{"compound": "ordered In₀.₂₅Ga₀.₇₅N", "space_group": "R3m, no. 160", "method": "PET-OMAD-S (machine-learned potential)", "G_H [GPa]": 81.11, "Young's modulus E in the Hill approximation [GPa]": 208.6, "elastic stiffness c11 [GPa]": 286.6, "elastic stiffness c12 [GPa]": 103.3, "elastic stiffness c13 [GPa]": 85.51, "elastic stiffness c33 [GPa]": 340.9}
{"compound": "YIrAl", "space_group": "P6̄2m, no. 189", "method": "SevenNet-l3i5 (machine-learned potential)", "G_H [GPa]": 20.42, "Young's modulus E in the Hill approximation [GPa]": 58.01, "elastic stiffness c11 [GPa]": 138.6, "elastic stiffness c12 [GPa]": 103.7, "elastic stiffness c13 [GPa]": 115.0, "elastic stiffness c33 [GPa]": 155.7}
{"compound": "SrI₂ (strontium diiodide)", "space_group": "R3̄m, no. 166", "method": "rev-vdW-DF2", "G_H [GPa]": 5.85, "Young's modulus E in the Hill approximation [GPa]": 15.07, "elastic stiffness c11 [GPa]": 23.43, "elastic stiffness c12 [GPa]": 8.04, "elastic stiffness c13 [GPa]": 7.67}
{"compound": "PdAuAg2Ga6", "space_group": "P2", "method": "MACE-MPA-0 (machine-learned potential)", "G_H [GPa]": 7.11, "Young's modulus E in the Hill approximation [GPa]": 20.55, "Poisson's ratio (Voigt–Reuss–Hill average)": 0.445, "longitudinal wave speed c_L in a polycrystal [km s⁻¹]": 2.930, "v_t (polycrystal) [km s⁻¹]": 0.920, "Debye characteristic temperature from elastic data [K]": 117.9}